DFT results

NaLaO2 [I4_1/amd, tetragonal]
functional: DD-r2SCANH with spin-orbit coupling
DD-r2SCANH minimum direct gap minus fundamental gap: 0.00 eV

ordered GeSe0.5S0.5 [Pmc2_1, orthorhombic]
functional: HSEsol
cell volume per atom: 21.3 Å³/atom

Fe3ZrN4 [Pm-3m, cubic]
functional: r2SCAN
enthalpy of formation: -0.46 eV atom⁻¹

BaRuH8 [P4/nnc, tetragonal]
functional: r2SCAN
calculated E_gap: 3.59 eV

AgBiP2Se6 [R3, rhombohedral]
functional: optB86b-vdW
magnetic moment: 0.00 μB per atom

CsCaP [P4/nmm, tetragonal]
functional: PBE
calculated E_gap: 1.70 eV

2H-YCuO2 [P63/mmc]
functional: r2SCAN
modulus of rigidity: 36 GPa
Young's modulus (Y): 99 GPa

quadruple perovskite BiMn7O12 [Cm, monoclinic]
functional: r2SCAN+U
max. atomic moment: 3.47 μ_B
volume magnetization μ_0M: 1.55 T
magnitude of the spin polarization at the Fermi level: 100 %
ferromagnetic stabilization energy relative to the lowest competing magnetic order: 18 meV per magnetic atom